tetragonal HfLaNaO₆Sn (No. 82), uniaxial [110] strain of -0.8% by r²SCAN → avg. transverse strain ε_T 0.175 %
tetragonal gallium antimonide (No. 119), uniaxial [110] strain of -2.25% by PBEsol → avg. transverse strain ε_T 0.534 %
2H-tungsten disulfide, uniaxial [112̄0] strain of -1.5% by r²SCAN+D3(BJ) → avg. transverse strain ε_T 0.271 %
NbSiC2 (P3m1), +2.4% uniaxial strain along [0001] by r²SCAN → avg. transverse strain ε_T -0.510 %